Computed values

SnGeSi4N8 [Pm], -1% biaxial strain in the (001) plane / DFT-PBE / longest Ge–X distance (X = first-shell neighbor) 1.859 Å / relative change in the (001) interplanar spacing 0.689 %
Ge2N2O [Cmc2_1], under biaxial strain of -1% in the (100) plane / DFT-PBE / longest Ge–X distance (X = first-shell neighbor) 1.847 Å / relative change in the (100) interplanar spacing 0.432 %
ordered Ca3Si0.5Ge0.5O [Imm2] / DFT-PBE / longest Ge–X distance (X = first-shell neighbor) 3.645 Å
ordered CoGe0.4Si0.6 [C2/m], under biaxial strain of -0.75% in the (001) plane / DFT-PBEsol / longest Ge–X distance (X = first-shell neighbor) 2.720 Å / relative change in the (001) interplanar spacing 1.061 %
ordered Ge0.4375Si0.5625 [Pm], under biaxial strain of +2.4% in the (010) plane / DFT-PBEsol / longest Ge–X distance (X = first-shell neighbor) 2.508 Å / relative change in the (010) interplanar spacing -1.053 %
ordered Sn0.5Ge0.5O2 [P2/c], under biaxial strain of -1% in the (001) plane / DFT-PBE / longest Ge–X distance (X = first-shell neighbor) 1.947 Å / relative change in the (001) interplanar spacing 0.758 %
ordered GeSe0.8Te0.2 [C2/m] / DFT (r2SCAN) (remark: doubtful) / longest Ge–X distance (X = first-shell neighbor) 2.997 Å
PtNiGeSi [Pmn21], +1.6% uniaxial strain along [001] / DFT-PBEsol / longest Ge–X distance (X = first-shell neighbor) 2.813 Å / mean lateral strain ε_lat -0.520 %
Pt3PdGeSi3 [Pm], +1.5% biaxial strain in the (010) plane / DFT-PBE / longest Ge–X distance (X = first-shell neighbor) 2.947 Å / relative change in the (010) interplanar spacing -1.738 %
NaGe2N3 [Cmc2_1], uniaxial strain ∥ [010]: -0.75% / DFT-PBE / longest Ge–X distance (X = first-shell neighbor) 1.895 Å / mean lateral strain ε_lat 0.185 %
ordered Ge0.25Si0.75O2 [Cmmm], under biaxial strain of +1% in the (001) plane / DFT-PBEsol / longest Ge–X distance (X = first-shell neighbor) 1.920 Å / relative change in the (001) interplanar spacing -0.531 %
Ti4Nb4Si5Ge3 [Pm], +1.5% uniaxial strain along [100] / DFT-PBEsol / longest Ge–X distance (X = first-shell neighbor) 3.121 Å / mean lateral strain ε_lat -0.595 %
HfSi5C4Ge2 [Pmm2], -0.8% biaxial strain in the (100) plane / DFT-PBE / longest Ge–X distance (X = first-shell neighbor) 2.394 Å / relative change in the (100) interplanar spacing 0.492 %
Ge6SSe2Te3 [C2], under biaxial strain of -1% in the (001) plane / DFT-PBE / longest Ge–X distance (X = first-shell neighbor) 3.098 Å / relative change in the (001) interplanar spacing 0.712 %
NiCoGeSi [Pmmm], under 12 GPa pressure / DFT-PBEsol / longest Ge–X distance (X = first-shell neighbor) 2.418 Å / volumetric strain -5.273 %
PtNiGe2 [Pmn21] / DFT (r2SCAN) / longest Ge–X distance (X = first-shell neighbor) 2.600 Å
Ti3VSi2Ge2 [Pm], under biaxial strain of +2.4% in the (010) plane / DFT (r2SCAN) / longest Ge–X distance (X = first-shell neighbor) 3.032 Å / relative change in the (010) interplanar spacing -1.859 %
HfFe5Sn2Ge2 [Cm], +2% biaxial strain in the (100) plane / DFT-PBE / longest Ge–X distance (X = first-shell neighbor) 3.105 Å / relative change in the (100) interplanar spacing -1.286 %
Ir2Ni2SiGe3 [Pm], at 12 GPa / DFT-PBEsol / longest Ge–X distance (X = first-shell neighbor) 2.734 Å / volumetric strain -5.684 %
Ge2Sb2Se5 [Cm], under biaxial strain of +0.8% in the (010) plane / DFT (r2SCAN) / longest Ge–X distance (X = first-shell neighbor) 3.335 Å / relative change in the (010) interplanar spacing -0.065 %
PbSnSi4Ge6 [Pm], under biaxial strain of -4.5% in the (010) plane / DFT (r2SCAN) / longest Ge–X distance (X = first-shell neighbor) 2.637 Å / relative change in the (010) interplanar spacing 2.879 %
MoTi3Si3Ge [Pmm2], under biaxial strain of +2.4% in the (001) plane / DFT-PBEsol / longest Ge–X distance (X = first-shell neighbor) 2.925 Å / relative change in the (001) interplanar spacing -2.285 %
ordered TiSi0.5Ge0.5 [Pmmm], uniaxial strain ∥ [001]: -3% / DFT-PBEsol / longest Ge–X distance (X = first-shell neighbor) 2.841 Å / mean lateral strain ε_lat 0.963 %
Pd2GeBi [Cm], +0.5% uniaxial strain along [100] / DFT-PBE / longest Ge–X distance (X = first-shell neighbor) 2.940 Å / mean lateral strain ε_lat -0.196 %
ZrGe3O8 [C222] / DFT-PBE / longest Ge–X distance (X = first-shell neighbor) 2.006 Å
ordered RuGe0.5Si0.5 [P2_1], uniaxial strain ∥ [010]: -2.25% / DFT-PBE / longest Ge–X distance (X = first-shell neighbor) 3.060 Å / mean lateral strain ε_lat 0.842 %
ordered Ge1.5Si1.5N4 [Cc], under biaxial strain of +2% in the (010) plane / DFT-PBE / longest Ge–X distance (X = first-shell neighbor) 1.901 Å / relative change in the (010) interplanar spacing -1.354 %
Sr6SiGeO2 [Pmma] / DFT-PBE / longest Ge–X distance (X = first-shell neighbor) 3.332 Å
Sn3PbGe4Si4 [Cm], -0.5% uniaxial strain along [010] / DFT (r2SCAN) / longest Ge–X distance (X = first-shell neighbor) 2.662 Å / mean lateral strain ε_lat 0.105 %
HfTiGeSi3 [C2], +1.2% biaxial strain in the (001) plane / DFT-PBE / longest Ge–X distance (X = first-shell neighbor) 3.338 Å / relative change in the (001) interplanar spacing -0.403 %
ordered Zr0.25Ti0.75Si0.75Ge0.25 [Pm], under biaxial strain of -2.25% in the (001) plane / DFT-PBE / longest Ge–X distance (X = first-shell neighbor) 2.825 Å / relative change in the (001) interplanar spacing 2.123 %
ordered Ge1.5SnSi0.5N4 [Pm], uniaxial strain ∥ [100]: +1% / DFT-PBEsol / longest Ge–X distance (X = first-shell neighbor) 1.871 Å / mean lateral strain ε_lat -0.292 %